Simulation summary

formula, symmetry, case, theory, remark, result
PtTiS₄, P2/m, -, TASK, -, direction-averaged hole mass mh (harmonic mean) 0.519 m0
HgZnCd₂Mg₂Te₆, C2, -1% (100) biaxial strain, DFT-LDA, -, direction-averaged hole mass mh (harmonic mean) 0.197 m0; E(ε) − E(0) 0.904 meV atom⁻¹; mean in-plane normal stress in the tension-positive convention -0.453 GPa
Mg4AlNbO8, I-4, +3.38% shear strain between [001] and [100], GGA-PBE, doubtful, direction-averaged hole mass mh (harmonic mean) 2.961 m0
GaInSc₂O₆, R3, -, GGA-PBEsol, doubtful, direction-averaged hole mass mh (harmonic mean) 1.767 m0
GeSi3O8, P3, "-1.5% biaxial strain in the (0001) plane, other dimensions held", GGA-PBE, -, direction-averaged hole mass mh (harmonic mean) 1.939 m0; E(ε) − E(0) 2.246 meV atom⁻¹; mean in-plane normal stress in the tension-positive convention -1.162 GPa
ordered Mg₀.₅Zn₀.₅Se, Cm, "+2.4% strain along [001], no Poisson relaxation", DFT-LDA, -, direction-averaged hole mass mh (harmonic mean) 0.332 m0
PbCdSSe, R3m, -, GGA-PBE, -, direction-averaged hole mass mh (harmonic mean) 0.592 m0
MgZnGe2O6, Pmc21, -, GGA-PBE, doubtful, direction-averaged hole mass mh (harmonic mean) 2.931 m0
hafnium germanate, Cmmm, -, BLYP, -, direction-averaged hole mass mh (harmonic mean) 1.830 m0; G_VRH 107.1 GPa; Young's modulus (Voigt–Reuss–Hill average) 271.6 GPa; isotropic Poisson ratio (VRH) 0.268; aggregate compressional wave velocity VP 6.716 km s⁻¹
ordered Sn₀.₂₅Si₀.₇₅O₂, P3m1, -, GGA-PBEsol, -, direction-averaged hole mass mh (harmonic mean) 2.165 m0
Y5Al2N7, R-3m, -, RPBE, doubtful: the gap is so narrow that the bands may be inverted, direction-averaged hole mass mh (harmonic mean) 0.441 m0
AlScYN₃, P3m1, -, LDA (VWN), doubtful: the gap is so narrow that the bands may be inverted, direction-averaged hole mass mh (harmonic mean) 0.424 m0
ordered CdSe₀.₂₅Te₀.₇₅, Pmm2, -3% (100) biaxial strain, r2SCAN meta-GGA, -, direction-averaged hole mass mh (harmonic mean) 0.231 m0; mean in-plane normal stress in the tension-positive convention -2.015 GPa
Sn₂GeSeTe₂, P3m1, -0.5% (0001) biaxial strain, GGA-PBEsol, doubtful: the gap is so narrow that the bands may be inverted, direction-averaged hole mass mh (harmonic mean) 0.282 m0
GeTi₃O₈, R3m, -, DFT-LDA, doubtful, direction-averaged hole mass mh (harmonic mean) 1.550 m0
TiGeSi2O8, P3m1, on the lattice of ZrGeSi2O8, r2SCAN meta-GGA, -, direction-averaged hole mass mh (harmonic mean) 1.893 m0